Calculations on tetragonal YCo2Si2 [I4/mmm, no. 139] with r2SCAN meta-GGA yield a formation energy of -0.78 eV per atom.
With DFT (PBEsol), we obtain for P_Se in orthorhombic Hg4SeTe3 [Pmn21, no. 31] (substitution level 1/4) a substitution energy of 1.01 eV.